| Crystal | Space group | Theory | Shear modulus (Hill average) [GPa] | Young's modulus (Hill average) [GPa] | Elastic constant C11 [GPa] | Elastic constant C12 [GPa] | Elastic constant C13 [GPa] | Elastic constant C33 [GPa] |
|---|---|---|---|---|---|---|---|---|
| CoCu2Al2 | I4/mmm | EAM (force field) | 33.18 | 89.08 | 135.3 | 56.73 | 87.52 | 115.2 |